HSE06 (relaxed in HSE06) gives one Cl atom replacing one O atom in amorphous In-Ga oxide (In:Ga atomic ratio 1:1) (at an O site originally bonded to Ga at 1.98 Å, Ga at 2.04 Å, In at 2.16 Å, In at 2.54 Å) (remark: a learned potential made the glass; not checked against measurements; one site in one model) a Fermi level, counted upwards from the conduction band minimum, at which the ion takes two electrons and parts into a neutral O vacancy and a distant ion (charge +1) of 1.14 eV. DFT-r2SCAN gives one Cl atom replacing one O atom in amorphous Ga-Zn oxide (Ga:Zn atomic ratio 2:1) (at an O site originally bonded to Ga at 1.84 Å, Ga at 1.86 Å, Ga at 1.87 Å) (remark: a learned potential made the glass; not checked against measurements; one site in one model) a Fermi level, counted upwards from the conduction band minimum, at which the ion takes two electrons and parts into a neutral O vacancy and a distant ion (charge +1) of -0.30 eV.